Simulation summary

| compound | space group | system | method | work function [eV] |
|---|---|---|---|---|
| hexagonal WMo2Ru3(11-20) surface | P-6m2 | 6.9 Å film | HSE | 4.13 |